Computed values

| formula | symmetry | system | functional | remark | result | experiment |
|---|---|---|---|---|---|---|
| Al$_3$Sc$_2$YN$_6$ | C2/m | neutral Y-on-Sc antisite defect, supercell size: 36 atoms, reference: pure elements | DFT (PBEsol) | - | E$_f$ 1.16 eV | - |
| calcium magnesium silicide | - | slab cut parallel to the (010) plane, about 9 Å thick, with sodium in place of the outermost magnesium | DFT (PBE) | - | mean density of states in a window of roughly ±0.2 eV centred on E$_F$ 0.591 states/eV per atom | - |
| Mg6Cu16Si7-type Ni$_{16}$Mn$_6$Ge$_7$ | - | - | vdW-DF2 | - | mean density of states in a window of roughly ±0.4 eV centred on E$_F$ 0.626 states/eV per atom; maximum atom-resolved spin moment 3.660 μ_B | - |
| Ga$_2$Ge$_2$O$_7$ | C2/c | (001)-oriented surface, film 4.6 angstroms in thickness | DFT (LDA) | - | valence band maximum below the vacuum level 7.08 eV | - |
| trigonal Ge3SSeTe | P3m1, No. 156 | isolated sheet, 1L | r²SCAN+rVV10 | doubtful: it includes the strain energy of another functional's geometry | formation enthalpy -0.04 eV per atom | - |
| rhodium(III) sulfide | R$\bar{3}$c | - | HSEsol | - | calculated smallest valence-to-conduction band gap at the same k-point 1.395 eV | Rh2S3 (orthorhombic, Pbcn): band gap 0.8 eV (thermal gap) |
| cubic double perovskite BYNO | - | (110)-oriented surface, film 6.0 angstroms in thickness | r²SCAN+rVV10 | - | valence band maximum below the vacuum level 5.23 eV | - |
| Cd$_2$AsCl | P3m1 | - | DFT (PBEsol) | - | mean atomic volume 28.7 Å³ per atom | - |
| yttrium nitride | - | slab cut parallel to the (001) plane, about 12 Å thick, with lutetium in place of the outermost yttrium | DFT (PBE) | - | work function Φ 3.44 eV | - |
| MoWN$_2$ | P3m1 | neutral vacant N site (site 4 of 4), 32-site supercell | DFT (LDA) | - | mean density of states in a window of roughly ±0.4 eV centred on E$_F$ 0.421 states/eV per atom | - |
| BiSbTe$_3$ | - | substitutional Pb impurity at the Bi site in a sheet, substituted fraction x = 1/4 | DFT (PBEsol) | - | work function Φ 5.07 eV | - |
| GaB$_3$Sb$_2$P$_2$ | Cmm2 | - | DFT (LDA) | - | formation enthalpy 0.17 eV per atom | - |